Task: estimate the r2SCAN+rVV10 result for the etch step (*O)SiF3 + HF(g) + NH3(g) → *OH + NH3(g) + SiF4(g) (HF breaking the last Si-O back bond, with NH3 as the proton's relay; once the site has reacted with 2 HF) on amorphous SiO2 with 4.1 OH per nm² (at a site where one Si atom starts bonded to F at 1.57, F at 1.57, F at 1.57, O at 1.59 Å, 1.45 nm² cell) (remark: this method missed its lab check on barriers; a higher saddle may lie on the way; a lower path may exist; a structure isn't fully relaxed; one patch of a glass that a learned potential made; one site of one small amorphous model; the saddle covers only a later part of the step; the saddle may be that of another motion; the surface is metastable, as it has a lower form).
Answer: energy of the TS referenced to the separated reactants -0.87 eV